Calculated properties

r2SCAN ΔSCF on r2SCAN+rVV10 geometries predicts that a surface Ni atom (bonded to 4 Si, and to 2 C of the adsorbate; 0.1 Å above the adsorbate-free surface's top heavy atom) beside intact adsorbed Ru(EtCp)2 on clean NiSi(010) surface (indexed in Pnma with b as the shortest axis) (0.44 nm⁻² coverage) (remark: its lab check passed, but had no case like this; the thin slab distorts; the surface is metastable, as it has a lower form; partly dissociated, with a bond stretched by over 18%) has a core-level Ni 2p3/2 binding-energy shift (relative to the substrate's own line) of -0.76 eV, an initial-state part of the Ni 2p3/2 shift (relative to the substrate's own line) of -0.75 eV and a final-state (screening) part of the Ni 2p3/2 shift (relative to the substrate's own line) of -0.01 eV.